With r2SCAN+rVV10, we obtain for a-Si–B–Na–O (20 at.% Si, 10 at.% B, 10 at.% Na and 60 at.% O) (remark: a learned potential made the glass; the cells have voids; this method failed its lab check; its conductivities tend to be low) a Allen-Feldman thermal conductivity (600 K) of 0.812 W/(m K).